Computed values

At the PBE with spin-orbit coupling in second variation level, SrLaFeO4 in I4mm shows a magnetocrystalline anisotropy energy density K calculated with PBE of 0.00 MJ/m³, a magnetocrystalline anisotropy energy per magnetic atom (PBE) of 0.002 meV and a m_orb of the most magnetic atom (PBE) of 0.027 μB.
According to PBE with spin-orbit coupling in second variation, hexagonal Laves phase Mn2Co3Ge in P63/mmc has a magnetocrystalline anisotropy energy density K calculated with PBE of 0.38 MJ/m³, a magnetocrystalline anisotropy energy per magnetic atom (PBE) of 0.037 meV and a m_orb of the most magnetic atom (PBE) of 0.019 μB.
At the PBE with spin-orbit coupling in second variation level, Li2TcI6 in C2/m shows a magnetocrystalline anisotropy energy density K calculated with PBE of 0.79 MJ/m³, a magnetocrystalline anisotropy energy per magnetic atom (PBE) of 1.459 meV and a m_orb of the most magnetic atom (PBE) of 0.106 μB.
At the PBE with spin-orbit coupling in second variation level, Co6Rh in R-3 shows a magnetocrystalline anisotropy energy density K calculated with PBE of 0.05 MJ/m³, a magnetocrystalline anisotropy energy per magnetic atom (PBE) of 0.003 meV and a m_orb of the most magnetic atom (PBE) of 0.080 μB.
According to PBE with spin-orbit coupling in second variation, Ca2MnRuGe2 in P4/nmm has a magnetocrystalline anisotropy energy density K calculated with PBE of 0.22 MJ/m³, a magnetocrystalline anisotropy energy per magnetic atom (PBE) of 0.170 meV and a m_orb of the most magnetic atom (PBE) of 0.018 μB.
At the PBE with spin-orbit coupling in second variation level, Mn2WF7 in C2/m shows a magnetocrystalline anisotropy energy density K calculated with PBE of 7.66 MJ/m³, a magnetocrystalline anisotropy energy per magnetic atom (PBE) of 2.476 meV and a m_orb of the most magnetic atom (PBE) of 0.008 μB.